Simulation summary

tolbachite (CuCl$_2$) (space group C2/m, monoclinic), isolated sheet, 2 layers thick by r2SCAN+D3(BJ) => electron affinity 6.33 eV
NaBeSb (space group P6$_3$/mmc, hexagonal), gallium substitutional on beryllium (Ga$_{\mathrm{Be}}$), -1.6% (0001) epitaxial strain, dopant fraction 1/8 by DFT-r2SCAN (remark: doubtful) => net spin moment of the cell 0.981 μB
zincblende InN, (110) slab, film thickness 8.9 Å by DFT-PBE => surface energy 1.27 J/m2
Hg$_2$AsI (space group R3m, rhombohedral), neutral mercury-on-iodine antisite defect (Hg$_{\mathrm{I}}$), 28-atom host supercell by PBE+SOC => density of states within about 0.4 eV of the Fermi level 0.211 states/eV per atom
MgSn$_3$O$_4$ (space group Amm2, orthorhombic) by LAK (remark: doubtful: it includes the strain energy of another functional's geometry) => formation energy -1.73 eV/atom
AlAg (space group P4/mmm, tetragonal), neutral silver vacancy (V$_{\mathrm{Ag}}$) (next to 8 Ag and 4 Al), 24-atom host supercell by DFT-r2SCAN (remark: doubtful) => density of states within about 0.4 eV of the Fermi level 0.305 states/eV per atom
CoIrNi$_2$Si$_8$ (space group R$\bar{3}$m, rhombohedral) by DFT-PBEsol => formation energy -0.52 eV/atom
rutile HfO$_2$, (001) slab, film thickness 6.4 Å by DFT-PBE => surface energy 1.65 J/m2
zincblende InSb, neutral native indium interstitial (In$_{\mathrm{i}}$), in the indium-rich limit, using a cell of 32 atoms by SevenNet-l3i5+D3(BJ) (machine-learned potential) => formation energy 1.23 eV
Ga$_{10}$AlInP$_{10}$As$_2$ (space group P1, triclinic), selenium substitutional on phosphorus (Se$_{\mathrm{P}}$) (site 9 of 10), 1/10 substitution by PBE+D3 (remark: doubtful: it includes the strain energy of another functional's geometry) => substitution energy 0.52 eV
BiSb$_3$SeTe$_5$ (space group R3m, rhombohedral), bromine substitutional on selenium (Br$_{\mathrm{Se}}$), 1/4 substitution by PBE+D3(BJ) => lattice constant a 4.291 Å, lattice constant c 59.06 Å, mean distance from the doped site to its 3 nearest neighbours 3.058 Å, change in volume per atom 0.938 %
ordered GaP$_{0.8}$As$_{0.2}$ (space group R3m, rhombohedral), (11$\bar{2}$0) slab, film thickness 7.9 Å by DFT-r2SCAN => electron affinity 4.04 eV
CoNiAl2 (space group P4/mmm), (110) surface, 4.1 Å film by DFT-PBE => work function 4.76 eV
ThTi$_2$O$_6$ (space group C2/c, monoclinic) by r2SCAN+D3(BJ) => calculated widest gap near the Fermi level 3.662 eV, calculated gap between filled and empty levels 3.662 eV
HfSiC2 (space group P3m1) by PET-MAD-S 1.6+D3(BJ) (machine-learned potential) => shear modulus (Hill average) 70.49 GPa, Young's modulus (Hill average) 186.4 GPa, elastic constant C11 314.6 GPa, elastic constant C12 92.20 GPa, elastic constant C13 92.43 GPa, elastic constant C33 394.3 GPa
VNbO$_4$ (space group Imm2, orthorhombic), fluorine substitutional on oxygen (F$_{\mathrm{O}}$) (next to 1 Nb and 2 V), doped with 25% fluorine by LAK => net spin moment of the cell 3 μB, largest spin moment on one atom 2.362 μB